Calculated properties

HSE06+SOC run on SrAu2O4 (I4_1/a), electrons finished: Seebeck coefficient at 900 K (doping 1e+18 per cm³) = -756 μV/K, Seebeck coefficient at 900 K (doping 1e+19 per cm³) = -558 μV/K, Seebeck coefficient at 900 K (doping 1e+20 per cm³) = -360 μV/K, Seebeck coefficient at 900 K (doping 1e+21 per cm³) = -163 μV/K
HSE06+SOC run on MgHfF6 (R-3), holes (remark: The holes are so heavy that they may hop rather than move in bands, which the calculation assumes) finished: Seebeck coefficient at 900 K (doping 1e+18 per cm³) = 918 μV/K, Seebeck coefficient at 900 K (doping 1e+19 per cm³) = 720 μV/K, Seebeck coefficient at 900 K (doping 1e+20 per cm³) = 521 μV/K, Seebeck coefficient at 900 K (doping 1e+21 per cm³) = 323 μV/K
HSE06+SOC run on CaZn(SO4)2 (C2/m), electrons finished: Seebeck coefficient at 900 K (doping 1e+18 per cm³) = -556 μV/K, Seebeck coefficient at 900 K (doping 1e+19 per cm³) = -359 μV/K, Seebeck coefficient at 900 K (doping 1e+20 per cm³) = -174 μV/K
r2SCAN+SOC run on Ca2(BO3)Cl (P2_1/c), holes (remark: The holes are so heavy that they may hop rather than move in bands, which the calculation assumes) finished: Seebeck coefficient at 900 K (doping 1e+18 per cm³) = 799 μV/K, Seebeck coefficient at 900 K (doping 1e+19 per cm³) = 600 μV/K, Seebeck coefficient at 900 K (doping 1e+20 per cm³) = 402 μV/K, Seebeck coefficient at 900 K (doping 1e+21 per cm³) = 201 μV/K
r2SCAN+SOC run on Si2BAs (I-42d), electrons (remark: The undoped crystal's own electrons and holes change the coefficient by 10 μV/K or more up to 10¹⁸ per cm³ at 300 K, up to 10¹⁹ at 600 K and up to 10²⁰ at 900 K, and the second set's often at heavier doping and lower temperature too. Those values hang on the gap, and on giving electrons and holes the same relaxation time. r2SCAN usually makes a gap too narrow. HSE06 gives these bands a gap of 0.58 eV) finished: Seebeck coefficient at 900 K (doping 1e+18 per cm³) = -9 μV/K, Seebeck coefficient at 900 K (doping 1e+19 per cm³) = -67 μV/K, Seebeck coefficient at 900 K (doping 1e+20 per cm³) = -187 μV/K, Seebeck coefficient at 900 K (doping 1e+21 per cm³) = -65 μV/K
r2SCAN+SOC run on CaZn3O4 (Amm2), holes finished: Seebeck coefficient at 900 K (doping 1e+18 per cm³) = 838 μV/K, Seebeck coefficient at 900 K (doping 1e+19 per cm³) = 640 μV/K, Seebeck coefficient at 900 K (doping 1e+20 per cm³) = 442 μV/K, Seebeck coefficient at 900 K (doping 1e+21 per cm³) = 249 μV/K
HSE06+SOC run on La2MgPtO6 (R-3), holes finished: Seebeck coefficient at 900 K (doping 1e+18 per cm³) = 809 μV/K, Seebeck coefficient at 900 K (doping 1e+19 per cm³) = 611 μV/K, Seebeck coefficient at 900 K (doping 1e+20 per cm³) = 412 μV/K, Seebeck coefficient at 900 K (doping 1e+21 per cm³) = 213 μV/K
r2SCAN+SOC run on Li2BaSi (Pmmn), holes (remark: The undoped crystal's own electrons and holes change the coefficient by 10 μV/K or more up to 10²⁰ per cm³ at 300 K, up to 10²⁰ at 600 K and up to 10²⁰ at 900 K, and the second set's often at heavier doping and lower temperature too. Those values hang on the overlap, and on giving electrons and holes the same relaxation time. r2SCAN can close a real gap. HSE06 gives these bands no gap) finished: Seebeck coefficient at 900 K (doping 1e+18 per cm³) = 9 μV/K, Seebeck coefficient at 900 K (doping 1e+19 per cm³) = 11 μV/K, Seebeck coefficient at 900 K (doping 1e+20 per cm³) = 27 μV/K, Seebeck coefficient at 900 K (doping 1e+21 per cm³) = 56 μV/K
HSE06+SOC run on Mg2P2Se6 (R-3), holes finished: Seebeck coefficient at 900 K (doping 1e+18 per cm³) = 728 μV/K, Seebeck coefficient at 900 K (doping 1e+19 per cm³) = 530 μV/K, Seebeck coefficient at 900 K (doping 1e+20 per cm³) = 332 μV/K, Seebeck coefficient at 900 K (doping 1e+21 per cm³) = 143 μV/K
HSE06+SOC run on hexagonal GeSb4Te7, holes finished: Seebeck coefficient at 900 K (doping 1e+18 per cm³) = 71 μV/K, Seebeck coefficient at 900 K (doping 1e+19 per cm³) = 165 μV/K, Seebeck coefficient at 900 K (doping 1e+20 per cm³) = 192 μV/K, Seebeck coefficient at 900 K (doping 1e+21 per cm³) = 62 μV/K
HSE06+SOC run on Rb2TeSe2 (Cmc21), electrons finished: Seebeck coefficient at 900 K (doping 1e+18 per cm³) = -618 μV/K, Seebeck coefficient at 900 K (doping 1e+19 per cm³) = -420 μV/K, Seebeck coefficient at 900 K (doping 1e+20 per cm³) = -224 μV/K, Seebeck coefficient at 900 K (doping 1e+21 per cm³) = -73 μV/K
HSE06+SOC run on TaSiAs (P4/nmm), electrons finished: Seebeck coefficient at 900 K (doping 1e+18 per cm³) = 0 μV/K, Seebeck coefficient at 900 K (doping 1e+19 per cm³) = 0 μV/K, Seebeck coefficient at 900 K (doping 1e+20 per cm³) = -1 μV/K, Seebeck coefficient at 900 K (doping 1e+21 per cm³) = -12 μV/K